Computed values

gaseous CHF2CN, name: difluoroacetonitrile | G0W0@ωB97X-D3(BJ)//ωB97X-D3(BJ) (remark: not checked against measurements) | negative of the energy of occupied level 6 relative to vacuum, counted from the highest, degenerate levels grouped: 20.2 eV | negative of the energy of occupied level 7 relative to vacuum, counted from the highest, degenerate levels grouped: 20.5 eV | negative of the energy of occupied level 8 relative to vacuum, counted from the highest, degenerate levels grouped: 21.2 eV | negative of the energy of occupied level 9 relative to vacuum, counted from the highest, degenerate levels grouped: 25.6 eV | negative of the energy of occupied level 10 relative to vacuum, counted from the highest, degenerate levels grouped: 29.4 eV | negative of the energy of occupied level 11 relative to vacuum, counted from the highest, degenerate levels grouped: 38.7 eV